[r2SCAN+rVV10] TiC(100) [Fm3̄m] covered by TaN(112̄0) [P6̄2m]: contact potential = 0.44 eV
[r2SCAN+rVV10] WTeSe/BiTeI vdW heterojunction (remark: unreliable, as it has next to no gap): interface dipole = -0.016 eV
[DFT-r2SCAN] Ag₅Au₂Al [Pbam, No. 55]: field gradient Vzz (Au) = -6.38 ×10²¹ V/m², field gradient's asymmetry (Au) = 0.13, quadrupole coupling size (Au) = 84.4 MHz, highest NQR line (Au) = 42.3 MHz
[r2SCAN+rVV10] Ba₂TeSe₅ [Cm, No. 8]: rms displacement along one axis at 298 K (Ba) = 0.128 Å, rms displacement along one axis at 298 K (Te) = 0.122 Å, rms displacement along one axis at 298 K (Se) = 0.121 Å
[r2SCAN + SOC] Y₂Ni₉Ga [Cmmm, No. 65]: magnetic anisotropy constant = 0.17 MJ/m³, magnetic anisotropy energy = 0.058 meV per magnetic atom
[r2SCAN+rVV10 with HSE06 band edges] ScSb(100) [Fm3̄m] contact to ZnAs(001) [Pbca] (remark: this method failed a lab check: a barrier's change between two metals on one substrate): electron barrier = 0.51 eV, hole barrier = 0.40 eV
[DFT-r2SCAN] Y₂Mn₂C₃ [C2/m, No. 12]: Curie Weiss temperature = -160 K, slowest magnon speed = 43 km/s
[RPBE] LiI (lithium iodide) [Fm3̄m, No. 225]: highest phonon at Γ with LO-TO splitting = 256 cm⁻¹, LO phonon at Γ = 256 cm⁻¹